Simulation summary

At the r²SCAN level, orthorhombic yttrium scandium iridium germanide (YScIr2Ge4) [Immm] shows a per-atom electron population of the occupied Ge(4s) states of 1.4, an occupied Ge 4s band center relative to the Fermi level of -9.18 eV, a per-atom electron population of the occupied Ge(4p) states of 2.8 and an occupied Ge 4p band center relative to the Fermi level of -3.66 eV.